Simulation summary

Within DFT-PBEsol, GaRh3 (space group I4/mmm) is found to have a ρλ perpendicular to the c-axis of 17.57 10⁻¹⁶ Ω m² and a c-axis resistivity scaling figure of merit (ρ_0λ) of 19.90 10⁻¹⁶ Ω m². Within DFT-PBEsol, rock-salt TiN (space group Fm-3m) (-2.4% (111) biaxial strain) is found to have a ρλ perpendicular to the c-axis of 5.720 10⁻¹⁶ Ω m², a c-axis resistivity scaling figure of merit (ρ_0λ) of 6.088 10⁻¹⁶ Ω m², an E(ε) − E(0) of 20.31 meV per atom and an avg. in-plane stress (+ = tension) of -15.37 GPa. Within DFT-r2SCAN, NbCaP2 (space group R-3m) is found to have a ρλ perpendicular to the c-axis of 10.97 10⁻¹⁶ Ω m² and a c-axis resistivity scaling figure of merit (ρ_0λ) of 31.28 10⁻¹⁶ Ω m². Within DFT-PBEsol, Ga2ZnPdY (space group I-4m2) is found to have a ρλ perpendicular to the c-axis of 11.78 10⁻¹⁶ Ω m², a c-axis resistivity scaling figure of merit (ρ_0λ) of 9.578 10⁻¹⁶ Ω m², a ν_H of 0.361, a speed of sound (longitudinal, polycrystalline) of 4.420 km/s, an aggregate shear-wave velocity V_S of 2.062 km/s and an elastic Debye temperature θ_D of 265.3 K. GaInCu2Ti2 (space group P-6m2) was studied in DFT-PBEsol, where its ρλ perpendicular to the c-axis equals 23.88 10⁻¹⁶ Ω m², its c-axis resistivity scaling figure of merit (ρ_0λ) equals 4.588 10⁻¹⁶ Ω m², its ν_H equals 0.281, its speed of sound (longitudinal, polycrystalline) equals 5.394 km/s, its aggregate shear-wave velocity V_S equals 2.977 km/s and its elastic Debye temperature θ_D equals 399.4 K. Within DFT-r2SCAN, Ga2CuSc (space group R-3m) is found to have a ρλ perpendicular to the c-axis of 11.88 10⁻¹⁶ Ω m² and a c-axis resistivity scaling figure of merit (ρ_0λ) of 15.33 10⁻¹⁶ Ω m². TaTiN (space group P-3m1) was studied in DFT-PBEsol, where its ρλ perpendicular to the c-axis equals 21.20 10⁻¹⁶ Ω m², its c-axis resistivity scaling figure of merit (ρ_0λ) equals 18.63 10⁻¹⁶ Ω m², its ν_H equals 0.265, its speed of sound (longitudinal, polycrystalline) equals 6.297 km/s, its aggregate shear-wave velocity V_S equals 3.560 km/s and its elastic Debye temperature θ_D equals 506.1 K. MoAs (space group P-6m2) was studied in rMS-RPBEl, where its ρλ perpendicular to the c-axis equals 13.75 10⁻¹⁶ Ω m² and its c-axis resistivity scaling figure of merit (ρ_0λ) equals 10.74 10⁻¹⁶ Ω m². TiLaN2 (space group R-3m) was studied in DFT-r2SCAN, where its ρλ perpendicular to the c-axis equals 12.68 10⁻¹⁶ Ω m² and its c-axis resistivity scaling figure of merit (ρ_0λ) equals 12.32 10⁻¹⁶ Ω m². AlZnTi (space group P-6m2) was studied in optPBE-vdW, where its ρλ perpendicular to the c-axis equals 42.51 10⁻¹⁶ Ω m² and its c-axis resistivity scaling figure of merit (ρ_0λ) equals 8.950 10⁻¹⁶ Ω m². Within DFT-r2SCAN, ZnPd2Sr (space group R-3m) is found to have a ρλ perpendicular to the c-axis of 13.94 10⁻¹⁶ Ω m² and a c-axis resistivity scaling figure of merit (ρ_0λ) of 28.34 10⁻¹⁶ Ω m². Within DFT-PBEsol, ScZr3Ge2 (space group P-4m2) is found to have a ρλ perpendicular to the c-axis of 11.71 10⁻¹⁶ Ω m², a c-axis resistivity scaling figure of merit (ρ_0λ) of 24.42 10⁻¹⁶ Ω m², a ν_H of 0.273, a speed of sound (longitudinal, polycrystalline) of 5.471 km/s, an aggregate shear-wave velocity V_S of 3.057 km/s and an elastic Debye temperature θ_D of 376.8 K. Within DFT-PBEsol, MgPt2Sc3 (space group P4/mmm) is found to have a ρλ perpendicular to the c-axis of 9.916 10⁻¹⁶ Ω m², a c-axis resistivity scaling figure of merit (ρ_0λ) of 34.31 10⁻¹⁶ Ω m², a ν_H of 0.303, a speed of sound (longitudinal, polycrystalline) of 4.223 km/s, an aggregate shear-wave velocity V_S of 2.247 km/s and an elastic Debye temperature θ_D of 281.2 K. AlTiY (space group P4/nmm) was studied in DFT-PBEsol, where its ρλ perpendicular to the c-axis equals 17.14 10⁻¹⁶ Ω m², its c-axis resistivity scaling figure of merit (ρ_0λ) equals 18.01 10⁻¹⁶ Ω m² and its ν_H equals 0.339. Within DFT-PBEsol, Cu2YBaGe2 (space group P-3m1) is found to have a ρλ perpendicular to the c-axis of 21.80 10⁻¹⁶ Ω m², a c-axis resistivity scaling figure of merit (ρ_0λ) of 29.77 10⁻¹⁶ Ω m², a ν_H of 0.249, a speed of sound (longitudinal, polycrystalline) of 4.394 km/s, an aggregate shear-wave velocity V_S of 2.541 km/s and an elastic Debye temperature θ_D of 302.3 K. Within SOGGA11, CaBa (space group R-3m) is found to have a ρλ perpendicular to the c-axis of 28.89 10⁻¹⁶ Ω m² and a c-axis resistivity scaling figure of merit (ρ_0λ) of 44.59 10⁻¹⁶ Ω m². Within DFT (LDA), NiIr (space group R-3m) is found to have a ρλ perpendicular to the c-axis of 4.324 10⁻¹⁶ Ω m² and a c-axis resistivity scaling figure of merit (ρ_0λ) of 3.854 10⁻¹⁶ Ω m². BaCuSn (space group P-6m2) (on the lattice of BaAuSn) was studied in DFT-PBEsol (remark: doubtful: it relaxed to a cell whose proportions differ from the given one's by over 8%), where its ρλ perpendicular to the c-axis equals 37.34 10⁻¹⁶ Ω m² and its c-axis resistivity scaling figure of merit (ρ_0λ) equals 14.84 10⁻¹⁶ Ω m². Zn3LaCd2 (space group P6/mmm) was studied in DFT-PBEsol, where its ρλ perpendicular to the c-axis equals 20.94 10⁻¹⁶ Ω m², its c-axis resistivity scaling figure of merit (ρ_0λ) equals 13.46 10⁻¹⁶ Ω m², its ν_H equals 0.287, its speed of sound (longitudinal, polycrystalline) equals 3.974 km/s, its aggregate shear-wave velocity V_S equals 2.172 km/s and its elastic Debye temperature θ_D equals 266.1 K. CuO (space group P42/mmc) (-2.4% uniaxial strain along [001]) was studied in DFT-PBEsol, where its ρλ perpendicular to the c-axis equals 15.76 10⁻¹⁶ Ω m², its c-axis resistivity scaling figure of merit (ρ_0λ) equals 8.191 10⁻¹⁶ Ω m², its E(ε) − E(0) equals 4.542 meV per atom and its σ_uniaxial (tensile > 0) equals -5.728 GPa. Within DFT-PBEsol, AlCuNb (space group P63/mmc) is found to have a ρλ perpendicular to the c-axis of 46.42 10⁻¹⁶ Ω m², a c-axis resistivity scaling figure of merit (ρ_0λ) of 9.595 10⁻¹⁶ Ω m², a ν_H of 0.253, a speed of sound (longitudinal, polycrystalline) of 6.504 km/s, an aggregate shear-wave velocity V_S of 3.741 km/s and an elastic Debye temperature θ_D of 504.1 K. IrCaP (space group P-6m2) was studied in DFT-r2SCAN, where its ρλ perpendicular to the c-axis equals 7.479 10⁻¹⁶ Ω m². Zn3La2Ca (space group P4/mmm) was studied in DFT-PBEsol, where its ρλ perpendicular to the c-axis equals 17.02 10⁻¹⁶ Ω m², its c-axis resistivity scaling figure of merit (ρ_0λ) equals 18.93 10⁻¹⁶ Ω m², its ν_H equals 0.265, its speed of sound (longitudinal, polycrystalline) equals 3.703 km/s, its aggregate shear-wave velocity V_S equals 2.095 km/s and its elastic Debye temperature θ_D equals 238.1 K. Al3PtSr (space group I4mm) was studied in DFT-PBEsol, where its ρλ perpendicular to the c-axis equals 11.91 10⁻¹⁶ Ω m², its c-axis resistivity scaling figure of merit (ρ_0λ) equals 15.58 10⁻¹⁶ Ω m², its ν_H equals 0.298, its speed of sound (longitudinal, polycrystalline) equals 4.699 km/s, its aggregate shear-wave velocity V_S equals 2.519 km/s and its elastic Debye temperature θ_D equals 306.4 K.